Simulation summary

NaLaZr2O6 (P4/mmm), external pressure of 16 GPa | PBE (remark: doubtful) | electron effective mass 0.59 electron masses
CdZn4Se5 (I-4m2), under biaxial strain of -2.4% in the (001) plane | Stillinger-Weber (force field) | volume 23 Å³ per atom
CdZnO2 (R3m), (11-20) plane strained biaxially by +1%, remaining dimensions unchanged | PBE+D4 (remark: without LO-TO splitting) | highest zone-center phonon 516 cm⁻¹
HfTaTi2Si4 (Pmm2) | TPSS (remark: doubtful: it includes the strain energy of another functional's geometry) | formation energy -0.5 eV per atom
hcp K (P6_3/mmc) | WC | density of states within about 0.2 eV of the Fermi level 0.755 states/eV per atom
SnSiO4 (Cmmm), +6.75% shear deformation between [100] and [010] | PBEsol | energy relative to the unstrained cell 8.829 meV/atom | shear stress 4.301 GPa
TaNbP2 (P3m1) | PBE | volume 20 Å³ per atom
InGa2AlO6 (R3), under biaxial strain of +1% in the (0001) plane | GW (G₀W₀@PBE) | computed smallest direct gap 3.951 eV
Sb4Te2Se (R-3m) | PET-MAD-S 1.6 (machine-learned potential) (remark: doubtful: it relaxed to a cell whose proportions differ from the given one's by over 8%) | lowest optical phonon at the zone centre (negative if imaginary) 22.32 cm⁻¹
GeZrO4 (P2_1/m) | PBE | mean distance from the Ge site to its 4 nearest neighbours 1.856 Å
ZnIn2Se4 (Aem2) | r2SCAN | lattice constant a 8.131 Å | lattice constant b 8.138 Å | lattice constant c 11.62 Å | density 5.279 g/cm³ | mean distance to the nearest neighbour 2.526 Å | shortest distance from In to another atom 2.563 Å; vs measured: ZnIn2Se4 (defect chalcopyrite, I-4): density = 5.44 g/cm³
CoPtAl2 (Fm-3m) | r2SCAN | density of states within about 0.2 eV of the Fermi level 0.192 states/eV per atom | mean Fermi velocity 9.873 10⁵ m/s | spin polarisation near the Fermi level 40.49 % | shear modulus (Hill average) 92.17 GPa | Young's modulus (Hill average) 236.9 GPa | elastic constant C11 266.1 GPa
CaPbTi2S6 (P4/mmm), lattice parameters set to SrPbTi2S6 values | rSCAN | density of states within about 0.2 eV of the Fermi level 0.227 states/eV per atom
Ga4P3Sb (R3m) | PBE (remark: doubtful: it includes the strain energy of another functional's geometry) | formation energy -0.3 eV per atom
AsTe (Fm-3m), (001) plane strained biaxially by +1%, remaining dimensions unchanged | PBEsol | lowest optical phonon at the zone centre (negative if imaginary) 142.9 cm⁻¹
BiSb3Te6 (Pm) | PBE+D3(BJ) | volume 32 Å³ per atom
Sn3Pb3Si2 (P3m1), +1% uniaxial strain along [1-100] | MACE-MPA-0 (machine-learned potential) | energy relative to the unstrained cell 0.399 meV/atom | uniaxial stress, positive in tension 0.382 GPa
Ga3PAs2 (Cc) | GFN1-xTB (tight binding) | volume 23 Å³ per atom
cubic BaZrO3 | HSE06@PBE | computed band gap 5.0 eV; vs measured: band gap = 5.33 eV (cubic perovskite)
quartz-type BPO4 | MS2 | computed smallest direct gap 7.820 eV
trigonal PtBi2 (P31m) | WC | density of states within about 0.2 eV of the Fermi level 0.387 states/eV per atom
Na2SrSnO4 (P-6m2) | PBEsol | computed smallest direct gap 1.074 eV
Ta3Mo (P2/m), on the lattice of W3Mo | PBEsol | density of states within about 0.2 eV of the Fermi level 0.932 states/eV per atom
CrCuAl24 (C2/m) | PBE | magnetic moment 0.0 μB per atom